First-principles data

Formula	Functional	Remark	Result
film of orthorhombic Pd2B(110) on loellingite iron diarsenide (001), coincidence cell 3	r²SCAN+rVV10	this method failed a lab check: work of separation	work of separation 2.20 J/m²
film of tetragonal niobium phosphide (103) on hexagonal magnesium(0001)	r²SCAN+rVV10	-	work of separation 1.72 J/m²; shortest distance across 2.45 Å; contact potential 1.11 eV